First-principles data

CaMgAg5 (I-4m2); rVV10 (remark: doubtful: it includes the strain energy of another functional's geometry); heat of formation -0.23 eV per atom
Mg-Pd-Sn compound Mg2Pd3Sn2 (R3m); PBEsol; heat of formation -0.66 eV per atom
Ti-Co compound Ti7Co6 (R-3m); PBEsol; heat of formation -0.38 eV per atom
Cs2Cu2SSe (Amm2); vdW-DF3-opt1 (remark: doubtful: it includes the strain energy of another functional's geometry); heat of formation -0.79 eV per atom